Simulation summary

Formula	Symmetry	Case	Theory	Remark	Result
ordered Cd<sub>0.5</sub>Zn<sub>0.5</sub>S	P-4m2	-	GGA-PBEsol	-	cell parameter a 3.932 Å; unit-cell edge length c 11.32 Å; D<sub>calc</sub> 4.590 g cm⁻³; average distance from each atom to its closest neighbor 2.403 Å; shortest Cd–X distance (X in the first shell) 2.506 Å; d<sub>max</sub> from Cd to its first coordination shell 2.511 Å
Au<sub>3</sub>AgSn<sub>3</sub>	Cm	+1% (100) biaxial strain	GGA-PBEsol	-	average volume per atom 22 Å³ per atom
Mo3B4	Immm	-	r2SCAN+rVV10	-	D(E) averaged from about 0.2 eV below to about 0.2 eV above E<sub>F</sub> 0.416 states/eV per atom
CsLiFeS2	Cmme	spins parallel	HSE	-	net magnetic moment μ 0.8 μB/atom
C<sub>10</sub>H<sub>6</sub>As<sub>4</sub>Se<sub>4</sub>	Fmmm	-	r2SCAN+D3(BJ)	-	effective mass of electrons 0.42 m0
Ba<sub>3</sub>SiO	Pm-3m	-	SevenNet-0 (machine-learned potential)	-	average volume per atom 33 Å³ per atom
Sc2TeS	P4/mmm	-	PET-OMAD-S (machine-learned potential)	-	enthalpy of formation -1.4 eV per atom
Ti<sub>2</sub>Nb<sub>2</sub>CN	P3m1	-	MS2	doubtful: it includes the strain energy of another functional's geometry	enthalpy of formation -0.9 eV per atom
Sr2P2O5	Immm	on the lattice of Sr2B2O5	DFT-LDA	-	D(E) averaged from about 0.2 eV below to about 0.2 eV above E<sub>F</sub> 0.327 states/eV per atom
IrPd<sub>5</sub>	C2/m	lattice parameters set to IrNi<sub>5</sub> values	r²SCAN	-	D(E) averaged from about 0.2 eV below to about 0.2 eV above E<sub>F</sub> 1.117 states/eV per atom
monoclinic tetrathiafulvalene (C<sub>6</sub>H<sub>4</sub>S<sub>4</sub>)	-	+1% (001) biaxial strain	r2SCAN+D4	-	theoretical minimum direct band gap 1.484 eV
ordered Nb<sub>3</sub>Al<sub>0.5</sub>In<sub>0.5</sub>	Pm-3	-	PET-MAD-S 1.6 (machine-learned potential)	-	lowest zone-center optical phonon frequency (negative if imaginary) 85.66 cm^-1
Ba<sub>2</sub>CdF<sub>6</sub>	I4/mmm	-	r²SCAN	doubtful	orientationally averaged effective hole mass (harmonic average) 4.103 m0
In2Al6AsPSb6	Cm	-4.5% biaxial strain in the (001) plane, other dimensions held	r²SCAN	-	average in-plane stress (tensile positive) -7.525 GPa
C<sub>14</sub>H<sub>10</sub>Br<sub>2</sub>	P2<sub>1</sub>/c	at 1 GPa	DD-RSH-CAM	-	theoretical energy gap 6.0 eV
Ge5SiC4	Imm2	-	r²SCAN	-	theoretical energy gap 0.0 eV